Within r²SCAN, Ba3MgCd3Au4 (Cm, no. 8) is found to have an energy of formation of -0.62 eV per atom.
LaHCl2 (R3m, no. 160) was studied in optB88-vdW (remark: doubtful: it includes the strain energy of another functional's geometry), where its energy of formation equals -2.10 eV per atom.
Within MACE-MPA-0 (machine-learned potential), InScO3 (R3m, no. 160) is found to have an energy of formation of -2.65 eV per atom.
ordered Cd0.5Hg0.5S (P3m1, no. 156) was studied in DFT-LDA (remark: doubtful: it includes the strain energy of another functional's geometry), where its energy of formation equals -0.47 eV per atom.